Computed values

A C atom (bonded to 3 H and Si; one of 3 alike) of intact adsorbed SiMe3(OEt) on Ru(0001) (clean surface) (adsorbate coverage of 0.99 per nm²) was studied in RPBE ΔSCF on r2SCAN+rVV10 geometries (remark: not checked against measurements; at best metastable, as a reacted form is lower; the hole is probably overscreened in this small cell; a charge-transfer final state, so the main line may lie higher), where its core-level C 1s binding-energy shift (relative to C bonded to 3 H and Si in gaseous SiMe3(OEt), after adding the adsorbate-free surface's work function) equals 0.21 eV.

A Zn atom (bonded to 4 O; 2.40 Å from the defect) at interstitial H (charge -1; as a hydroxyl; nearest metals Ga at 2.3 Å, Zn at 2.4 Å, Zn at 2.7 Å, Zn at 2.8 Å and In at 3.0 Å) in In-Ga-Zn oxide (amorphous, 1:3:6 metal atomic ratio) was studied in r2SCAN meta-GGA (remark: such values missed their lab check; a learned potential made the glass; metals trap two of the electrons, and in HSE06 such forms are almost never as stable as charge +1), where its zinc-67 quadrupolar coupling C_Q equals -29.3 MHz and its EFG asymmetry parameter η equals 0.43.

Within rev-vdW-DF2, CH3C(CH2)O adsorbed on Cu(111) (remark: this method missed its lab check) is found to have a formation energy relative to CH₄(g), H₂O(g) and H₂(g) of 2.91 eV.

Within r2SCAN + spin-orbit coupling + Boltzmann transport with a constant mean free path, Ti₂Rh₆B in Fm-3m (structure optimized with r2SCAN) (remark: the same calculation in r2SCAN missed its lab check) is found to have an apparent charge-carrier density from the modulus of the mean Hall constant at 295 K of 45.8 ×10²² cm⁻³ and a Hall mobility μH at 295 K per nanometer of mean free path of 0.124 cm2/V·s.

the gas-phase reaction W(NEt2)5 → WH(NEt2)4 + EtN=CHMe was studied in ωB97M-V//PBE0-D3(BJ) (remark: not checked against measurements), where its ΔH_rxn at 298 K equals 79.8 kJ mol⁻¹, its Gibbs energy change on reaction at 298 K and 1 bar equals 11 kJ mol⁻¹, its Gibbs energy change on reaction at 500 K and 1 bar equals -36 kJ mol⁻¹ and its Gibbs energy change on reaction at 700 K and 1 bar equals -80 kJ mol⁻¹.

Within r2SCAN-D4/SMD//B3LYP-D4, OH⁻ attack on a Ga(OH)₂(H₂O)-AsH₂ cluster representing GaAs with Ga–As bond rupture in aqueous medium (1 further explicit water, etchant at 1 mol/L, hydrolysis) (remark: this method missed its lab check; includes the metal's uptake of water; the metal may hold too few waters; with so few waters the separated reactants lie too high, so the etchant seems too reactive) is found to have a Gibbs energy change ΔG for forming the prereaction complex from the separated reactants at 25 °C of -72.8 kJ mol⁻¹, a G(TS1) − G(separated reactants) for Ga-O formation and Ga-As cleavage at 25 °C of 17.8 kJ mol⁻¹, a Gibbs energy of the intermediate relative to the separated reactants (with the bond broken and no new group other than water on the metal, 25 °C) of -2.6 kJ/mol and a Gibbs free energy of the product complex relative to the separated reactants at 25 °C of -67.8 kJ mol⁻¹.

A gallium–oxygen divacancy (VGa–VO) in monoclinic gallium sesquioxide (energetically preferred configuration in each charge state) was studied in HSE06 hybrid DFT (remark: the supercell may bias an open shell's anisotropy; not checked against measurements), where its (0/-1) charge transition level above the VBM at -1.5% hydrostatic volume change equals 1.919 eV, its (0/-1) charge transition level above the VBM at +1.5% hydrostatic volume change equals 1.831 eV, its Fermi level above EV at which the stable charge state changes between 0 and -1, with -2% biaxial strain in the (001) plane equals 1.827 eV, its Fermi level above EV at which the stable charge state changes between 0 and -1, with +2% biaxial strain in the (001) plane equals 1.748 eV, its (0/-1) charge transition level above the VBM at -1% strain under uniaxial stress along [100] equals 1.936 eV and its (0/-1) charge transition level above the VBM at +1% strain under uniaxial stress along [100] equals 1.810 eV.

a Si dangling bond (backed by three Si) near the interface of HfO2/SiO2 on Si(001) (0.6 Å into the Si from interface 4, the lower (001) face of Si against SiO2, total charge 0, reaction: Si• + HF → Si-F + H) was studied in r2SCAN+rVV10 + transition-state theory with a kT/h prefactor (remark: one path at one site in one model; the released atom ends up bonded, not free; the reactants have a lower arrangement; not checked against measurements), where its lg(kf/s⁻¹), ZPE-corrected, at 125 °C equals -1.7 and its lg(kf/s⁻¹), ZPE-corrected, at 400 °C equals 4.5.

non-polar orthorhombic (Pbcn) HfO2 with uncompensated vacancies on 4.69% of the O sites (relaxed lattice, Hf₃₂O₆₁ simulation cell) was studied in HSE06 on r2SCAN+rVV10 geometries (remark: not checked against measurements), where its top of the occupied states relative to that of the polar Pca2_1 phase, anion-aligned equals -0.08 eV and its conduction-band offset relative to the polar Pca21 phase (anion-aligned) equals 0.01 eV.

an isolated neutral N–As atom pair (most stable electronic state found within the spin-unrestricted approach) was studied in scalar-relativistic r2SCAN, where its net number of unpaired spins at a separation of 1 Å equals 0.00, its net number of unpaired spins at a separation of 1.1 Å equals 0.00, its net number of unpaired spins at a separation of 1.2 Å equals 0.00, its net number of unpaired spins at a separation of 1.3 Å equals 0.00, its net number of unpaired spins at a separation of 1.4 Å equals 0.00 and its net number of unpaired spins at a separation of 1.5 Å equals 0.00.

Within scalar-relativistic LDA, an isolated neutral Kr–Tl atom pair (lowest-lying state found, measured from the free-atom dissociation limit) (remark: not checked against measurements; lacks spin-orbit coupling, which matters here) is found to have a two-body interaction energy at 1.1 Å separation of 166.5 eV, a two-body interaction energy at 1.2 Å separation of 110.1 eV, a two-body interaction energy at 1.3 Å separation of 74.17 eV, a two-body interaction energy at 1.4 Å separation of 50.61 eV, a two-body interaction energy at 1.5 Å separation of 34.83 eV and a two-body interaction energy at 1.6 Å separation of 24.12 eV.

wurtzite Al0.83Sc0.17N with In on 12.5% of the cation sites (stress-free, one quasi-random Al34Sc8In6N48 cell) was studied in DFT (PBEsol) (remark: not checked against measurements), where its a-axis lattice constant equals 3.233 Å and its c equals 5.108 Å.

Within ωB97M-V//ωB97X-D3(BJ), the gas-phase reaction e + NiCl₂(PH₃) → PH₃⁺ + NiCl₂ + 2e (remark: not checked against measurements) is found to have a minimum energy thermochemically required for the reaction at 0 K of 10.61 eV.

Within LAK on r2SCAN geometries, an O atom (bonded to 1 In and 3 Zn; 3.71 Å from the defect) at interstitial H (charge -1; as a hydroxyl; nearest metals Zn at 2.3 Å, Zn at 2.3 Å, Zn at 2.5 Å, In at 2.7 Å and In at 3.1 Å) in amorphous In-Ga-Zn oxide (In:Ga:Zn = 4:2:3) (remark: such values missed their lab check; a learned potential made the glass; it may ionize in a larger cell; metals trap two of the electrons, and in HSE06 such forms are almost never as stable as charge +1) is found to have a ¹⁷O quadrupolar coupling constant C_Q of -2.65 MHz.

Nᵢ diffusion in bixbyite diindium trioxide in Ia-3 (path: the lowest for long-range travel, charge +3) was studied in r2SCAN meta-GGA (remark: a rival form or path lies close; not checked against measurements), where its volume of migration, defined as +∂Em/∂p equals -3.2 Å^3, its lowest slope of migration energy vs. tensile biaxial strain in the (001) plane among hop orientations equals 13 meV/%, its biaxial strain sensitivity of the activation energy for migration, (001) plane, tension positive, signed maximum over orientations equals 47 meV/%, its lowest (signed) strain coefficient of the migration energy among orientations, under uniaxial tension along [110] equals -38 meV/% and its largest (most positive) strain coefficient of the migration energy among orientations, under uniaxial tension along [110] equals 70 meV/%.

Within LDA on r2SCAN+rVV10 geometries, an unsupported 6-cation-layer (100) slab cleaved from ferroelectric o-HfO₂ (Pca21) (polar axis ∥ c, 1 (3 O → 2 N)/25 Å² per face) (remark: not checked against measurements) is found to have a specific surface energy (mean of both faces, relative to the crystal and free NH3 and H2O at 0 K) of 5.62 J/m^2, an E_form referenced to monoclinic P21/c bulk and free molecular NH₃ and H₂O at 0 K of 1526.6 meV per cation, a total energy of the corresponding bulk phase relative to the bulk m-phase (P21/c) of 48.6 meV per cation, an energy to replace 3 O of the bare film with 2 N, using NH₃ and producing H₂O (negative if favored) of 5.853 eV and an abs. face-to-face vacuum-level offset of 0.01 eV.

B-doped wurtzite AlN with B on 20.8% of cation sites (unstressed, disorder represented by a single Al₃₈B₁₀N₄₈ quasirandom cell) was studied in DFT-LDA, where its static relative permittivity εr normal to c at constant strain equals 8.83 and its κ33 (static, fixed strain) equals 10.43.

Within HSE06 hybrid DFT, an As interstitial defect (Asᵢ) in hafnium zirconate in P2₁ (atomically ordered alloy, each species in equilibrium with its pure elemental phase) (remark: a lower state may be missing; an unsure finite-size correction; not checked against measurements) is found to have a defect formation energy at the valence band maximum (q = +5) of -6.76 eV.

the gas-phase dissociation SiBr(NMe2) → SiBr + NMe2 was studied in PBE0-D3(BJ)//ωB97X-D3(BJ) (remark: not checked against measurements), where its bond dissociation energy at 0 K equals 3.85 eV.

Within ωB97X-D3(BJ), gaseous AlBr3(NHMe2)⁺ (doublet, cation of: tribromo(dimethylamine)aluminium) is found to have a shortest central atom–ligand distance d(Al–Br) of 2.198 Å, a longest Al–Br distance from the central atom to a ligand of 2.328 Å, a d(Al–N) of 1.934 Å, a smallest angle between two Al–Br bonds at the same Al atom of 77 °, a maximum bond angle θ(Br-Al-Br) of 125 ° and a min ∠Br-Al-N of 107 °.

Within PBE0-D3(BJ)/SMD//B3LYP-D4, the aqueous oxidation of the Si-H bond of Si(OSiH3)3-H (a cluster model of silicon's native oxide) by H2O2 with NH3 (stepwise oxidation by 1 molar preassociated etchant with 3 added explicit waters) (remark: this method missed its lab check) is found to have a Gibbs energy change ΔG for forming the prereaction complex from the separated reactants at 25 °C of 37.8 kJ mol⁻¹, a Gibbs free energy of the first transition state (Si-O bond formation) relative to the separated reactants at 25 °C of 64.8 kJ mol⁻¹, a free energy of the adduct intermediate relative to the isolated reactants at 25 °C of 37.4 kJ mol⁻¹, a relative free energy ΔG of transition state 2 (H–O formation with rupture of Si–H and O–O) at 25 °C with the separated reactants taken as zero of 75.3 kJ mol⁻¹ and a Gibbs free energy of the product complex relative to the separated reactants at 25 °C of -434.8 kJ mol⁻¹.

Within r2SCAN meta-GGA, an In atom (bonded to 6 O at 2.10 to 2.31 Å) in amorphous In-Ga-Zn oxide (In:Ga:Zn = 5:1:3) (defect-free, quenched sample 3) (remark: such values missed their lab check, which had only other elements; a learned potential made the glass) is found to have a ¹¹⁵In quadrupolar coupling constant C_Q of -225 MHz and an EFG asymmetry parameter η of 0.77.

Within HSE06 hybrid DFT, Pt on Ga's site in ZnInGaO4 in R3m is found to have a no-phonon line energy for electron trapping by the defect in charge state +1 of 2.05 eV, a Franck-Condon shift dFC for capture of an electron by a center of charge +1 of 1.02 eV, an average phonon energy for electron capture in charge state +1 of 73 meV, a classical nonradiative multiphonon (NMP) barrier for electron capture in charge state +1 of 0.26 eV, a PL peak position for radiative electron capture by the +1 charge state of 1.04 eV and a PL band width W(300 K) for electron capture by the +1 state of 0.68 eV.

N on O's site in rhombohedral LaAlO3 in R-3c (in its lowest form at each charge) was studied in r2SCAN meta-GGA (remark: rough, as the host's stress is far from linear; not checked against measurements), where its lowest eigenvalue of the elastic dipole tensor in charge state +3, with the Fermi level at the VBM (positive for lattice expansion) equals 10.7 eV, its P2 (principal elastic dipole components ordered P1 ≤ P2 ≤ P3, positive = expansive), q = +3, EF = E_VBM equals 11.4 eV and its maximum eigenvalue of the elastic dipole tensor Pij for q = +3 and EF = E_VBM (positive = expansive) equals 29.6 eV.

the gas-phase reaction Si(OMe)3(OtBu) → Si(OMe)3 + OtBu was studied in a collision-limit estimate on CCSD(T)//PBE0-D3(BJ) (remark: not checked against measurements), where its upper bound on log10(k∞/s⁻¹) at 200 °C equals -38.6, its upper bound on log10(k∞/s⁻¹) at 300 °C equals -28.3 and its upper bound on log10(k∞/s⁻¹) at 400 °C equals -21.1.

Within r2SCAN+rVV10, the etch step (*Ge)2(*GeH)GeH + N2O(g) → (*Ge)(*GeH)GeH-O-*Ge + N2(g) (N2O inserting O into the Ge-Ge back bond) on H-terminated Ge(100)-(2×1), one H per dimer atom (1.28 nm² slab cell) (remark: other bonds change too) is found to have a length of the new Ge-O bond in the product (shorter of two) of 1.78 Å and a length of the new Ge-O bond in the product (longer of two) of 1.79 Å.

Within B2GP-PLYP-D3(BJ)//ωB97X-D3(BJ), the unimolecular gas-phase decomposition of MoCl₂(CO) to MoCl₂ + CO (remark: not checked against measurements; a ground state's spin is unsure) is found to have a bond dissociation energy at 0 K of 1.08 eV.

The reaction C2H2(g) → C2H2* (addition to dangling bonds; one C atom bonds to each site) at two top atoms that surface each other across a trough (bare Ge and bare Ge) on H-terminated Si(110) except at the reaction site (in-plane supercell area 1.25 nm²) was studied in transition-state theory on HSE06-D3(BJ)//r2SCAN+rVV10 (remark: r2SCAN+rVV10 missed its lab check on barriers; a lower path may exist), where its log₁₀ of the rate of crossing the barrier from the gas, per free site, in s⁻¹, at p = 1 Torr and T = 400 °C equals 4.6, its log₁₀ of the rate of crossing the barrier from the gas, per free site, in s⁻¹, at p = 1 Torr and T = 600 °C equals 4.5, its log₁₀ of the rate of crossing the barrier from the gas, per free site, in s⁻¹, at p = 1 Torr and T = 800 °C equals 4.6, its log₁₀ of the rate of crossing the barrier from the gas, per free site, in s⁻¹, at p = 1 Torr and T = 1000 °C equals 4.6 and its log10(k/s⁻¹) from the adsorbed state at 400 °C equals 11.2.

Within optB88-vdW//rev-vdW-DF2, the reaction Me-amd* → CH3NC(CH2)NCH3* + H* on Si-terminated MnP-type RhSi(011) (axes b < a < c) (Me-amd: N,N'-dimethylacetamidinate) (remark: the same calculation in rev-vdW-DF2 missed its lab check) is found to have a forward activation barrier from the adsorbed reactant of 1.23 eV.

The band of the symmetric C-H stretch of CH3 bonded to C (3 modes per cell) at the reacting site after the step Si-H* + Hf(NEtMe)4 → Si-Hf(NEtMe)3* + HNEtMe on (111) face of silicon with one hydrogen atom chemisorbed on each outermost atom (1.2 nm² per periodic cell) was studied in rev-vdW-DF2 (remark: the product may have lower forms), where its ⟨d⟩ of the stretching bonds equals 1.103 Å.

Within CCSD(T)//ωB97X-D3(BJ), electron-impact ion-pair formation from gas-phase CoH(CO)₂ giving Co(CO)₂⁺ and H⁻ (remark: not checked against measurements) is found to have a minimum energy thermochemically required for the reaction at 0 K of 8.42 eV.

An O atom (bonded to 1 In and 2 Ga at 1.85 to 2.09 Å) in In-Ga-Zn oxide (amorphous, 2:3:1 metal atomic ratio) (pristine, quenched model 2) was studied in r2SCAN meta-GGA (remark: such values missed their lab check; a learned potential made the glass), where its ¹⁷O quadrupolar coupling constant C_Q equals 5.04 MHz and its EFG asymmetry parameter η equals 0.27.